* BaH4O2Br2 in C2/c, (0 0 1) surface plane, 15.2 Å film: r2SCAN+D3(BJ)-ATM surface energy 0.29 J/m2
* Ba3InO in R-3m, Pb substituting for In, 1 in 7: DFT-HSE06 density of states within about 0.4 eV of the Fermi level 0.632 states/eV per atom
* Gd2Ge2O7 in C2/m, N substitutional on O (site 3 of 3), 1 in 21: DFT-HSE06 (remark: doubtful) calculated widest gap near the Fermi level 3.110 eV
* Sc4N2Se3 in C2/m, (010) surface, 5.5 Å film: DFT-HSE06 mean distance to the nearest neighbour 2.226 Å, distance between the film's outermost nuclei 4.019 Å, shortest distance between two atoms 1.916 Å